{"compound": "InGaZnO4 in the amorphous phase", "system": "O atom (bonded to 2 In and 1 Ga; 3.43 Å from the defect) at interstitial H (charge -1; as a hydroxyl; nearest metals Ga at 2.4 Å, Zn at 2.6 Å, In at 2.8 Å, Ga at 3.1 Å and Zn at 3.3 Å)", "method": "r2SCAN", "remark": "such values missed their lab check; a learned potential made the glass; metals trap two of the electrons, and in HSE06 such forms are almost never as stable as charge +1; includes a lasting rearrangement of the glass", "quadrupole coupling C_Q of ¹⁷O [MHz]": 4.29, "field-gradient asymmetry η": 0.47}